First-principles data

MgY3Rh8 [Cm], neutral Rh vacancy (site 1 of 4), 36-atom cell, from the pure elements by N12 (remark: doubtful: it includes the strain energy of another functional's geometry) → E_f 2.11 eV
HfGeO4 [No. 125], V_Ge (q = 0), 48 atoms per supercell, pure elements as reference by HSE06 hybrid DFT (remark: doubtful: it includes the strain energy of another functional's geometry) → E_f 13.06 eV
VHf2TaC4 [No. 166], N_i (q = 0), 32 atoms per supercell, pure elements as reference by DFT (PBEsol) → E_f 1.82 eV
Sr2NiCuAs2 [P-6m2], neutral As vacancy (next to 3 Ni), 24-atom cell, from the pure elements by DFT-LDA (remark: doubtful: it includes the strain energy of another functional's geometry) → E_f 4.45 eV
Nb3W5 [Im-3m], neutral W vacancy (next to 6 Nb and 2 W), 32-atom cell, Nb-rich by r2SCAN+rVV10 (remark: doubtful: it includes the strain energy of another functional's geometry) → E_f 3.56 eV
Zr10Ga3Sb3 [P-62m], neutral Zr vacancy (8-fold site), 32-atom cell, from the pure elements by r2SCAN meta-GGA → E_f 2.17 eV
PdCu4Sb [No. 216], V_Sb (q = 0), 24 atoms per supercell, pure elements as reference by r2SCAN+SOC → E_f 1.94 eV
ordered TaMoS3.5Te0.5 [No. 156], V_S (q = 0) (site 7 of 7), 36 atoms per supercell, pure elements as reference by rev-vdW-DF2 → E_f 3.38 eV
Zr2RhNiCu2In2 [No. 115], V_Rh (q = 0), 32 atoms per supercell, pure elements as reference by SevenNet-l3i5 (machine-learned potential) → E_f 1.62 eV
TiHf2C2N [No. 156], V_Ti (q = 0), 24 atoms per supercell, pure elements as reference by DFT (PBEsol) → E_f 6.89 eV
NbAu4Ag [No. 123], V_Ag (q = 0), 24 atoms per supercell, pure elements as reference by r2SCAN meta-GGA → E_f 0.71 eV
TiIrSi [No. 62], Ti_Ir (q = 0), 24 atoms per supercell, pure elements as reference by DFT (PBEsol) → E_f 1.44 eV
Hf12ZrAl3 [No. 123], Al_Hf (q = 0) (site 2 of 5), 32 atoms per supercell, pure elements as reference by r2SCAN meta-GGA → E_f -0.43 eV
MgY2ScC [No. 123], Mg_Sc (q = 0), 40 atoms per supercell, pure elements as reference by PET-OMAD-S (machine-learned potential) → E_f 0.77 eV
Pd3AuP8 [No. 148], B_i (q = 0), 24 atoms per supercell, pure elements as reference by r2SCAN+D3(BJ)+SOC (remark: doubtful: it includes the strain energy of another functional's geometry) → E_f 2.32 eV
ZrPdNiSn [F-43m], neutral Zr vacancy, 32-atom cell, from the pure elements by DFT (PBEsol) → E_f 2.52 eV